Computed values

Task: estimate the r²SCAN+SOC result for a neutral Sb-on-Zn antisite defect (site 5 of 6) in Li2Zn2GaSb (space group Pm) (36-atom supercell).
Answer: density of electronic states g(E) within roughly 0.4 eV on either side of the Fermi level 0.161 states/eV per atom